{"compound": "HfZrSn", "space_group": "Pnma", "method": "HISS+SOC", "DOS within ~0.4 eV of E_F [states/eV per atom]": 0.580}
{"compound": "LaNiO3", "space_group": "R-3c", "method": "HSE06", "DOS within ~0.2 eV of E_F [states/eV per atom]": 0.229}
{"compound": "monoclinic ZnInGeAs3", "space_group": "#8", "method": "MACE-MPA-0 (machine-learned potential)", "E_f [eV/atom]": -0.17}
{"compound": "orthorhombic BaCdS2", "space_group": "#62", "system": "(001) surface plane, 13.8 Å slab", "method": "HSE06", "E_vac − E_CBM [eV]": 3.43}